formula & case & method & remark & result \\
\hline
the reaction SiH3N(CH3)2* → N(CH3)2* + SiH3* on Si-terminated CoSi2(111) precovered with 16.1 Si per nm² & 1.12 nm² cell & harmonic transition-state theory on r2SCAN+rVV10//rev-vdW-DF2 & the same calculation in rev-vdW-DF2 missed its lab check on clean surfaces' barriers; may be too fast, as any rise to the separated fragments isn't counted & log10 of the forward rate constant in s⁻¹ (200 °C) 8.5; log10 of the forward rate constant in s⁻¹ (300 °C) 9.3; log10 of the forward rate constant in s⁻¹ (400 °C) 9.8; log10 of the reaction probability per collision from the gas (300 °C) -1.1 \\
elementary step Ir(CH2CHCH2)(CO)3* + O* → Ir(CH2CHCH)(CO)3* + OH* on Ir(100) & - & harmonic transition-state theory on RPBE//rev-vdW-DF2 & - & log10 of the forward rate constant in s⁻¹ (200 °C, per site at unit coverages) 0.9; log10 of the forward rate constant in s⁻¹ (300 °C, per site at unit coverages) 3.0; log10 of the forward rate constant in s⁻¹ (400 °C, per site at unit coverages) 4.6; log10 of the backward rate constant in s⁻¹ (300 °C, per site at unit coverages) -1.4 \\
reaction Al(acac)* → Al* + acac* on Al/Cu-terminated θ-CuAl2(101) & acac: acetylacetonate & harmonic transition-state theory on RPBE//rev-vdW-DF2 & DFT didn't follow the whole path & log10 of the forward rate constant in s⁻¹ (200 °C) 7.6; log10 of the forward rate constant in s⁻¹ (300 °C) 8.8; log10 of the forward rate constant in s⁻¹ (400 °C) 9.6; log10 of the backward rate constant in s⁻¹ (300 °C, per site at unit coverages) 6.5 \\
the reaction Rh(EtCp)(cod)* + H* → Rh(cod)* + EtCpH* on Rh(211) & EtCpH: 1-ethylcyclopentadiene, cod: 1,5-cyclooctadiene & harmonic transition-state theory on rev-vdW-DF2 & this method missed its lab check on barriers; an adsorbate's ring lies on the surface, and has nearly left its metal; the saddle is only one stage's, and another may be higher; a lower path, on which other bonds change too, may exist; the barrier may be far too high, as the path may not begin at the reactant's lowest pose; DFT didn't follow the whole path & log10 of the forward rate constant in s⁻¹ (200 °C, per site at unit coverages) 1.5; log10 of the forward rate constant in s⁻¹ (300 °C, per site at unit coverages) 3.5; log10 of the forward rate constant in s⁻¹ (400 °C, per site at unit coverages) 4.9 \\
the reaction AlH2Cl* → AlHCl* + H* on Al-terminated NiAl(100) & - & harmonic transition-state theory on rev-vdW-DF2 & this method missed its lab check on barriers & log10 of the forward rate constant in s⁻¹ (200 °C) 9.4; log10 of the forward rate constant in s⁻¹ (300 °C) 10.1; log10 of the forward rate constant in s⁻¹ (400 °C) 10.6; log10 of the backward rate constant in s⁻¹ (300 °C, per site at unit coverages) 8.3; log10 of the reaction probability per collision from the gas (300 °C) 0.0 \\
Al(CH3)3I* fragmentation step giving Al(CH3)2I* + CH3* on an Mo(111) slab & - & harmonic transition-state theory on optB88-vdW//rev-vdW-DF2 & the same calculation in rev-vdW-DF2 missed its lab check on barriers; only an estimate, as no saddle converged; further bonds break past the saddle & log10 of the forward rate constant in s⁻¹ (200 °C) 11.3; log10 of the forward rate constant in s⁻¹ (300 °C) 11.5; log10 of the forward rate constant in s⁻¹ (400 °C) 11.6; log10 of the backward rate constant in s⁻¹ (300 °C, per site at unit coverages) -0.7 \\
RuCl4* ⟶ RuCl3* + Cl* on a 5.6 nm⁻² Cl-precovered, Al-terminated RuAl(100) surface & 1.07 nm² cell & harmonic transition-state theory on rev-vdW-DF2 & this method missed its lab check on clean surfaces' barriers; the barrier may be too high, as the path starts above the reactants' lowest state; the layer rearranges into a higher form than its reference, and a lower one may exist; the search may have missed a lower arrangement of the layer; may be too fast, as any rise to the separated fragments isn't counted & log10 of the forward rate constant in s⁻¹ (200 °C) 3.8; log10 of the forward rate constant in s⁻¹ (300 °C) 5.5; log10 of the forward rate constant in s⁻¹ (400 °C) 6.7; log10 of the reaction probability per collision from the gas (300 °C, if the layer doesn't block it) 0.0 \\
reaction Ru(chd)(CO)3* + O* → Ru(cyclo[CH2CHCHCHCHCH])(CO)3* + OH* on Ru(10-15) precovered with 5.9 O per nm² & 1.69 nm² cell, chd: 1,3-cyclohexadiene & harmonic transition-state theory on rev-vdW-DF2 & this method missed its lab check on clean surfaces' barriers; a ligand is bound by another atom than usual; the layer rearranges into a higher form than its reference, and a lower one may exist; an adsorbed state may be short-lived; the search may have missed a lower arrangement of the layer; may be too fast, as any rise to the separated fragments isn't counted & log10 of the forward rate constant in s⁻¹ (200 °C, per site at unit coverages) 0.8; log10 of the forward rate constant in s⁻¹ (300 °C, per site at unit coverages) 2.9; log10 of the forward rate constant in s⁻¹ (400 °C, per site at unit coverages) 4.4 \\